Computed values

Crystal  Symmetry  System  Functional  Remark  ΔE_sub [eV]
SnAlGa5  P4/mmm, tetragonal  Sn-site In (In_Sn), 1 out of 4  r²SCAN  -  -0.21
hexagonal CrSi2  -  Si-site Fe (Fe_Si), 1 out of 18  r²SCAN  -  1.11
Sn8Cu3Au5  P-3m1, trigonal  Sn-site Bi (Bi_Sn) (site 4 of 4), 1 out of 24  HSE  doubtful: it includes the strain energy of another functional's geometry  0.28
BiCuAu5  P4/mmm, tetragonal  Bi-site Ag (Ag_Bi), 1 out of 4  PET-OMat-S (machine-learned potential)  -  0.09
ferroelectric LiNbO3  R3c  Se substituting for Li, 1 in 8  GGA-PBEsol  -  6.66
calcium titanate-type Al2MgO4  -  O-site Se (Se_O) (next to 2 Al and 2 Mg), 1 out of 40  r²SCAN  -  8.26
SnPbSe2  P-1, triclinic  Se-site P (P_Se) (next to 2 Pb and 4 Sn), 1 out of 12  GGA-PBEsol  -  1.16
BaAuZn2Si  I4mm  Cd substituting for Zn, 1 in 10  GGA-PBEsol  -  0.09
MoVO5  P4/n, tetragonal  Mo-site Nb (Nb_Mo), 1 out of 4  GGA-PBEsol  -  -2.25
Zr3Ir4  R-3  Mn substituting for Ir (14-fold site), 1 in 16  MACE-MPA-0 (machine-learned potential)  -  0.09
FeYSi  P4/nmm, tetragonal  Y-site La (La_Y), 1 out of 8  OFR2  doubtful: it includes the strain energy of another functional's geometry  0.32
Pt3Ba  C2/m, monoclinic  Ba-site Hf (Hf_Ba) (20-fold site), 1 out of 9  r²SCAN  -  1.40
AlGa4Cu  I4/mcm, tetragonal  Al-site Sn (Sn_Al), 1 out of 4  GGA-PBEsol  -  0.62
Ca8As5S  I-4, tetragonal  As-site Sb (Sb_As) (site 2 of 2), 1 out of 10  r2SCAN+SOC  doubtful: it includes the strain energy of another functional's geometry  0.58
GaPt2Ca2  P-1, triclinic  Ga-site Al (Al_Ga), 1 out of 6  PET-OMAD-S (machine-learned potential)  -  -0.16
Mg2SiO4  P-3m1, trigonal  Si-site B (B_Si), 1 out of 6  AM05  doubtful: it includes the strain energy of another functional's geometry  3.86